trigonal Te3Se [No. 152], wavelength: 940, thickness: 600, diameter: 5, bias: 1.2, gap: HSE06, bands: hse06 by HSE06, with r2SCAN's spin-orbit correction -> calculated band gap in the photodiode 0.67 eV